Computed values

* Mg₄Cu₂Zn (R3̄m), (0001) slab, 7.0 Å thick film: HSEsol work function 3.46 eV
* YScSb₂ (P3̄m1), (112̄0) slab, 12.6 Å thick film: HSEsol work function 4.21 eV
* In₅Sn (R32), (101̄0) slab, 8.2 Å thick film: r²SCAN work function 4.02 eV
* FeNi₅ (Cmmm), (010) slab, 20.8 Å thick film: HSE (remark: doubtful) work function 4.21 eV
* AuCoS₂ (R3̄m), (101̄0) slab, 5.7 Å thick film: r²SCAN work function 5.24 eV
* Ag₄Zn₅ (I4/mmm), (100) slab, 12.4 Å thick film: r²SCAN work function 4.16 eV
* ScRhCuAl (F4̄3m), (110) slab, 10.9 Å thick film: LDA work function 4.15 eV
* Zr2SeTe3 (P-3m1), sheet, 2 layers: MS-B86bl work function 4.89 eV